Computed values

VZnMg6O8 [P4/mmm, no. 123], temp. 300 K; r2SCAN+U; frequency ω at which the normalized cumulative κL reaches 50%: 75 cm^-1; frequency ω at which the normalized cumulative κL reaches 90%: 296 cm^-1
In2Mg3S6 [R3, no. 146], temp. 600 K; r2SCAN+rVV10; lattice heat conductivity: 1.9 W/m·K; lattice thermal conductivity without isotope scattering: 2.0 W/m·K; κ_lat (grain size 100 nm): 1.4 W/m·K; lattice heat diffusivity: 1.2 mm²/s; isochoric heat capacity per unit volume: 1.65 MJ/(m³ K); heat-capacity-weighted relative anharmonic linewidth (% of phonon frequency): 3.3
PtCu2Y2SrBa2O10 [C2/m, no. 12]; r²SCAN; Ba rms displacement from equilibrium along a, ⟨u_a²⟩^(1/2), at 298 K: 0.072 angstrom; √⟨u_b²⟩ of Ba at 298 K: 0.081 angstrom; 298 K rms displacement ⟨u_c²⟩^(1/2) of barium atoms: 0.114 angstrom; Sr rms displacement from equilibrium along a, ⟨u_a²⟩^(1/2), at 298 K: 0.079 angstrom; √⟨u_b²⟩ of Sr at 298 K: 0.078 angstrom; 298 K rms displacement ⟨u_c²⟩^(1/2) of strontium atoms: 0.091 angstrom
SnSc3K3S8 [R-3m, no. 166], temp. 300 K; r²SCAN; lattice heat conductivity: 2.7 W/m·K; lattice thermal conductivity without isotope scattering: 2.7 W/m·K; κ_lat (grain size 100 nm): 2.0 W/m·K; lattice heat diffusivity: 1.7 mm²/s; isochoric heat capacity per unit volume: 1.56 MJ/(m³ K); heat-capacity-weighted relative anharmonic linewidth (% of phonon frequency): 2.1
CdRb2Cl4 [I4/mmm, no. 139]; r2SCAN+rVV10 and r2SCAN; Fröhlich α (electrons): 5.06; electron polaron binding energy Ep: 101 meV; electron effective mass including polaronic renormalisation: 2.3 m_e; αh: 6.86; effective LO phonon energy ħω_LO: 18 meV
NbO5P [Pna2_1, no. 33], electrons as charge carriers; r2SCAN+SOC; Seebeck coefficient S at T = 300 K and doping concentration 1e+18 cm⁻³: -678 μV/K; Seebeck coefficient S at T = 300 K and doping concentration 1e+19 cm⁻³: -480 μV/K; Seebeck coefficient S at T = 300 K and doping concentration 1e+20 cm⁻³: -283 μV/K; Seebeck coefficient S at T = 300 K and doping concentration 1e+21 cm⁻³: -81 μV/K
GaEu3O6 [Cmc2_1, no. 36]; r2SCAN and HSE06; ε(0): 13.7
Ti8SrBa7O24 [I4mm, no. 107], valence-band holes; HSE06+SOC; maximum power factor divided by relaxation time at 300 K: 13 ×10¹⁰ W/(m K² s); maximum power factor divided by relaxation time at 600 K: 26 ×10¹⁰ W/(m K² s); maximum power factor divided by relaxation time at 900 K: 36 ×10¹⁰ W/(m K² s)
LiNbO3-type TaLiO3, valence-band holes; PBEsol on HSE06 bands+SOC; a-axis conductivity mass at 300 K: 2.7 m_e; transport effective mass in the c direction at 300 K: 3.5 m_e
GaIrTiMg [F-43m, no. 216], temp. 600 K; r²SCAN; ω at 50% κph accumulation (100 nm grains): 58 cm^-1; ω at 90% κph accumulation (100 nm grains): 144 cm^-1
PtSe2 [R-3m, no. 166]; r2SCAN+rVV10; mean on-site force constant Φii of Pt: 295 N/m; mean on-site force constant Φii of Se: 157 N/m
CuCo2(PO4)2 [P-1], at 600 K; r2SCAN+U; ω at 50% κph accumulation (100 nm grains): 79 cm^-1; ω at 90% κph accumulation (100 nm grains): 197 cm^-1